r²SCAN+rVV10 gives C28H32N2O4S4 (P-1) a V/N of 9.3 A^3/atom.
r²SCAN shifted to the HSE06 gap gives NaBC (P6̄m2) a RI (long-wavelength limit) of 2.68, an electronic part of the relative permittivity (ε_el) of 7.16, a refractive index at 589 nm of 3.45, a long-wavelength birefringence of 0.896, a birefringence at 589 nm of 1.868 and an E_onset (direct absorption, α = 1/μm) of 1.91 eV.
r²SCAN+U+rVV10 gives KTiBr3 (P1) a second-order elastic constant C11 of 27.5 GPa, a second-order elastic constant C12 of 10.2 GPa, a second-order elastic constant C13 of 9.7 GPa, a second-order elastic constant C22 of 25.3 GPa, a second-order elastic constant C23 of 12.1 GPa and a second-order elastic constant C33 of 24.4 GPa.
r²SCAN gives ScAlF6 (Fm-3m) a r²SCAN energy gap without spin-orbit interaction of 7.34 eV.